First-principles data

GaZn$_4$Cu$_5$ (space group P4/mmm) by r²SCAN (remark: metallic, and in good metals electrons carry most of the heat) -> Pugh's ductility index (B/G) 4.03, longitudinal sound velocity 4.54 km s⁻¹, shear wave velocity 1.96 km s⁻¹, mean sound velocity v$_m$ 2.21 km s⁻¹, θ$_{Debye}$ 283 K, minimum lattice thermal conductivity 0.87 W m-1 K-1
Al$_5$CuNiLa (space group Imm2) by r²SCAN (remark: metallic, and in good metals electrons carry most of the heat) -> Pugh's ductility index (B/G) 1.48, longitudinal sound velocity 6.31 km s⁻¹, shear wave velocity 3.76 km s⁻¹, mean sound velocity v$_m$ 4.16 km s⁻¹, θ$_{Debye}$ 480 K, minimum lattice thermal conductivity 1.2 W m-1 K-1
Co$_2$NbTi$_3$ (space group P4/mmm) by r²SCAN (remark: metallic, and in good metals electrons carry most of the heat) -> Pugh's ductility index (B/G) 2.31, longitudinal sound velocity 6.02 km s⁻¹, shear wave velocity 3.16 km s⁻¹, mean sound velocity v$_m$ 3.53 km s⁻¹, θ$_{Debye}$ 428 K, minimum lattice thermal conductivity 1.1 W m-1 K-1
ZrHf$_2$C$_3$ (space group Pnma) by r²SCAN (remark: metallic, and in good metals electrons carry most of the heat) -> Pugh's ductility index (B/G) 1.28, longitudinal sound velocity 6.81 km s⁻¹, shear wave velocity 4.21 km s⁻¹, mean sound velocity v$_m$ 4.64 km s⁻¹, θ$_{Debye}$ 593 K, minimum lattice thermal conductivity 1.6 W m-1 K-1
Fe$_2$AgSr$_2$N$_3$ (space group C2/c) by r²SCAN -> Pugh's ductility index (B/G) 1.86, longitudinal sound velocity 4.99 km s⁻¹, shear wave velocity 2.79 km s⁻¹, mean sound velocity v$_m$ 3.11 km s⁻¹, θ$_{Debye}$ 367 K, minimum lattice thermal conductivity 0.92 W m-1 K-1
WTa (space group C2/m) by r²SCAN (remark: metallic, and in good metals electrons carry most of the heat) -> Pugh's ductility index (B/G) 2.83, longitudinal sound velocity 4.56 km s⁻¹, shear wave velocity 2.24 km s⁻¹, mean sound velocity v$_m$ 2.51 km s⁻¹, θ$_{Debye}$ 292 K, minimum lattice thermal conductivity 0.77 W m-1 K-1
Ga$_6$V$_6$Zr (space group Immm) by r²SCAN (remark: metallic, and in good metals electrons carry most of the heat) -> Pugh's ductility index (B/G) 1.70, longitudinal sound velocity 5.54 km s⁻¹, shear wave velocity 3.18 km s⁻¹, mean sound velocity v$_m$ 3.53 km s⁻¹, θ$_{Debye}$ 421 K, minimum lattice thermal conductivity 1.1 W m-1 K-1
PdCa$_2$Si$_2$ (space group C2/m) by r²SCAN (remark: metallic, and in good metals electrons carry most of the heat) -> Pugh's ductility index (B/G) 1.80, longitudinal sound velocity 5.78 km s⁻¹, shear wave velocity 3.27 km s⁻¹, mean sound velocity v$_m$ 3.63 km s⁻¹, θ$_{Debye}$ 393 K, minimum lattice thermal conductivity 0.90 W m-1 K-1
CuPdSc$_2$ (space group P4/mmm) by r²SCAN (remark: metallic, and in good metals electrons carry most of the heat) -> Pugh's ductility index (B/G) 2.65, longitudinal sound velocity 5.11 km s⁻¹, shear wave velocity 2.56 km s⁻¹, mean sound velocity v$_m$ 2.87 km s⁻¹, θ$_{Debye}$ 330 K, minimum lattice thermal conductivity 0.85 W m-1 K-1
Rh$_5$Sc$_2$Ge (space group Pbam) by r²SCAN (remark: metallic, and in good metals electrons carry most of the heat) -> Pugh's ductility index (B/G) 2.30, longitudinal sound velocity 5.68 km s⁻¹, shear wave velocity 2.98 km s⁻¹, mean sound velocity v$_m$ 3.33 km s⁻¹, θ$_{Debye}$ 404 K, minimum lattice thermal conductivity 1.1 W m-1 K-1
RbNaSe (space group P4/nmm) by r2SCAN+rVV10 -> Pugh's ductility index (B/G) 2.00, longitudinal sound velocity 3.34 km s⁻¹, shear wave velocity 1.83 km s⁻¹, mean sound velocity v$_m$ 2.04 km s⁻¹, θ$_{Debye}$ 195 K, minimum lattice thermal conductivity 0.40 W m-1 K-1
potassium tetrachlorogallate (space group Pnna) by r2SCAN+rVV10 -> Pugh's ductility index (B/G) 2.11, longitudinal sound velocity 3.07 km s⁻¹, shear wave velocity 1.65 km s⁻¹, mean sound velocity v$_m$ 1.85 km s⁻¹, θ$_{Debye}$ 182 K, minimum lattice thermal conductivity 0.39 W m-1 K-1
RuCoBaP$_2$ (space group I$\bar{4}$m2) by r²SCAN (remark: metallic, and in good metals electrons carry most of the heat) -> Pugh's ductility index (B/G) 1.68, longitudinal sound velocity 5.34 km s⁻¹, shear wave velocity 3.07 km s⁻¹, mean sound velocity v$_m$ 3.41 km s⁻¹, θ$_{Debye}$ 382 K, minimum lattice thermal conductivity 0.90 W m-1 K-1
FeCoYO$_5$ (space group P2$_1$/c) by r2SCAN+U -> Pugh's ductility index (B/G) 2.18, longitudinal sound velocity 7.43 km s⁻¹, shear wave velocity 3.96 km s⁻¹, mean sound velocity v$_m$ 4.43 km s⁻¹, θ$_{Debye}$ 595 K, minimum lattice thermal conductivity 1.7 W m-1 K-1
Ce(CO3)2 (space group I-42d) by r²SCAN -> Pugh's ductility index (B/G) 2.92, longitudinal sound velocity 6.12 km s⁻¹, shear wave velocity 2.97 km s⁻¹, mean sound velocity v$_m$ 3.34 km s⁻¹, θ$_{Debye}$ 439 K, minimum lattice thermal conductivity 1.3 W m-1 K-1
Y$_6$GeTe$_3$S$_2$ (space group C2/m) by r2SCAN+rVV10 (remark: metallic, and in good metals electrons carry most of the heat) -> Pugh's ductility index (B/G) 1.61, longitudinal sound velocity 4.94 km s⁻¹, shear wave velocity 2.88 km s⁻¹, mean sound velocity v$_m$ 3.20 km s⁻¹, θ$_{Debye}$ 323 K, minimum lattice thermal conductivity 0.69 W m-1 K-1
InIrMg (space group P4$_2$/mmc) by r²SCAN (remark: metallic, and in good metals electrons carry most of the heat) -> Pugh's ductility index (B/G) 1.93, longitudinal sound velocity 4.58 km s⁻¹, shear wave velocity 2.54 km s⁻¹, mean sound velocity v$_m$ 2.83 km s⁻¹, θ$_{Debye}$ 308 K, minimum lattice thermal conductivity 0.72 W m-1 K-1
Y$_4$N$_2$Se$_2$S (space group C2/m) by r²SCAN -> Pugh's ductility index (B/G) 1.77, longitudinal sound velocity 5.33 km s⁻¹, shear wave velocity 3.02 km s⁻¹, mean sound velocity v$_m$ 3.36 km s⁻¹, θ$_{Debye}$ 356 K, minimum lattice thermal conductivity 0.80 W m-1 K-1
TaHfScO$_6$ (space group P4$_2$nm) by r²SCAN -> Pugh's ductility index (B/G) 2.07, longitudinal sound velocity 6.86 km s⁻¹, shear wave velocity 3.72 km s⁻¹, mean sound velocity v$_m$ 4.15 km s⁻¹, θ$_{Debye}$ 538 K, minimum lattice thermal conductivity 1.5 W m-1 K-1
Sn$_2$RuHf$_6$ (space group P$\bar{6}$2m) by r²SCAN (remark: metallic, and in good metals electrons carry most of the heat) -> Pugh's ductility index (B/G) 2.17, longitudinal sound velocity 4.08 km s⁻¹, shear wave velocity 2.18 km s⁻¹, mean sound velocity v$_m$ 2.44 km s⁻¹, θ$_{Debye}$ 263 K, minimum lattice thermal conductivity 0.62 W m-1 K-1
Zn2GeF6 (space group P-31m) by r²SCAN -> Pugh's ductility index (B/G) 3.24, longitudinal sound velocity 5.14 km s⁻¹, shear wave velocity 2.40 km s⁻¹, mean sound velocity v$_m$ 2.70 km s⁻¹, θ$_{Debye}$ 344 K, minimum lattice thermal conductivity 1.0 W m-1 K-1
Y8C3O2 (space group C2/m) by r²SCAN (remark: metallic, and in good metals electrons carry most of the heat) -> Pugh's ductility index (B/G) 1.57, longitudinal sound velocity 5.59 km s⁻¹, shear wave velocity 3.28 km s⁻¹, mean sound velocity v$_m$ 3.63 km s⁻¹, θ$_{Debye}$ 400 K, minimum lattice thermal conductivity 0.92 W m-1 K-1
PdSrO$_3$ (space group Cmcm) by r²SCAN -> Pugh's ductility index (B/G) 1.97, longitudinal sound velocity 6.24 km s⁻¹, shear wave velocity 3.43 km s⁻¹, mean sound velocity v$_m$ 3.83 km s⁻¹, θ$_{Debye}$ 494 K, minimum lattice thermal conductivity 1.4 W m-1 K-1
LiErSe2 (space group R-3m) by r²SCAN -> Pugh's ductility index (B/G) 1.60, longitudinal sound velocity 3.71 km s⁻¹, shear wave velocity 2.17 km s⁻¹, mean sound velocity v$_m$ 2.40 km s⁻¹, θ$_{Debye}$ 253 K, minimum lattice thermal conductivity 0.56 W m-1 K-1
magnesium cobalt sulfide (space group Fd$\bar{3}$m) by r²SCAN -> Pugh's ductility index (B/G) 2.28, longitudinal sound velocity 6.61 km s⁻¹, shear wave velocity 3.48 km s⁻¹, mean sound velocity v$_m$ 3.89 km s⁻¹, θ$_{Debye}$ 454 K, minimum lattice thermal conductivity 1.2 W m-1 K-1
NiTi$_5$Sb$_3$ (space group P6$_3$/mcm) by r²SCAN (remark: metallic, and in good metals electrons carry most of the heat) -> Pugh's ductility index (B/G) 1.81, longitudinal sound velocity 5.64 km s⁻¹, shear wave velocity 3.18 km s⁻¹, mean sound velocity v$_m$ 3.54 km s⁻¹, θ$_{Debye}$ 407 K, minimum lattice thermal conductivity 1.0 W m-1 K-1
AlPt$_8$ (space group I4/mmm) by r²SCAN (remark: metallic, and in good metals electrons carry most of the heat) -> Pugh's ductility index (B/G) 3.41, longitudinal sound velocity 4.33 km s⁻¹, shear wave velocity 1.99 km s⁻¹, mean sound velocity v$_m$ 2.24 km s⁻¹, θ$_{Debye}$ 270 K, minimum lattice thermal conductivity 0.76 W m-1 K-1
PtSrGeSi (space group Cmcm) by r²SCAN (remark: metallic, and in good metals electrons carry most of the heat) -> Pugh's ductility index (B/G) 2.14, longitudinal sound velocity 4.37 km s⁻¹, shear wave velocity 2.34 km s⁻¹, mean sound velocity v$_m$ 2.62 km s⁻¹, θ$_{Debye}$ 284 K, minimum lattice thermal conductivity 0.67 W m-1 K-1
CaFe(NO)(CN)5·4H2O (space group P-1) by r2SCAN+rVV10 -> Pugh's ductility index (B/G) 2.07, longitudinal sound velocity 4.26 km s⁻¹, shear wave velocity 2.31 km s⁻¹, mean sound velocity v$_m$ 2.58 km s⁻¹, θ$_{Debye}$ 340 K, minimum lattice thermal conductivity 0.97 W m-1 K-1
WFeLaCaO$_6$ (space group P1) by r2SCAN+U -> Pugh's ductility index (B/G) 2.69, longitudinal sound velocity 5.76 km s⁻¹, shear wave velocity 2.87 km s⁻¹, mean sound velocity v$_m$ 3.22 km s⁻¹, θ$_{Debye}$ 413 K, minimum lattice thermal conductivity 1.2 W m-1 K-1
InTi$_2$ScN (space group P4/mmm) by r²SCAN (remark: metallic, and in good metals electrons carry most of the heat) -> Pugh's ductility index (B/G) 1.78, longitudinal sound velocity 6.46 km s⁻¹, shear wave velocity 3.66 km s⁻¹, mean sound velocity v$_m$ 4.07 km s⁻¹, θ$_{Debye}$ 484 K, minimum lattice thermal conductivity 1.2 W m-1 K-1
YPt6Sn (space group P4/mmm) by r²SCAN (remark: metallic, and in good metals electrons carry most of the heat) -> Pugh's ductility index (B/G) 3.03, longitudinal sound velocity 4.13 km s⁻¹, shear wave velocity 1.98 km s⁻¹, mean sound velocity v$_m$ 2.22 km s⁻¹, θ$_{Debye}$ 259 K, minimum lattice thermal conductivity 0.69 W m-1 K-1